compound	case	functional	shortest center-to-ligand Cr-O distance [angstrom]	longest Cr(center)–O(ligand) distance [angstrom]	smallest angle subtended at chromium by two bonded oxygen atoms [degrees]	θ_max(O–Cr–O) [degrees]
gaseous CrO2(OH)(OiPr)	name: hydroxo(isopropoxo)dioxochromium	ωB97X-D3(BJ)	1.544	1.755	108	112